## ($\bar{1}$11)-oriented monoclinic HfO$_{2}$ after surface hydroxylation (2.3 × 10¹⁴ terminal and 2.3 × 10¹⁴ bridging OH groups/cm²), Hf atom (in C2H7HfO3; bonded to 3 O, and to 2 O of the surface) of the adsorbed product of the step O-Hf(OMe)3* + H2O → O-Hf(OH)(OMe)2* + MeOH (earlier: Hf(OMe)4 monomer binds at O-H and loses OMe as MeOH), adsorption density 0.76 nm⁻²
r2SCAN ΔSCF on r2SCAN+rVV10 geometries results
remark: its lab check passed, but had no case like this; its calibration, in a metal, may not carry over; the product may have lower forms; less sure for a transition metal in a compound
core-level Hf 4f7/2 binding energy (from the vacuum level of the adsorbate-free surface, calibrated to one measured line): 21.48 eV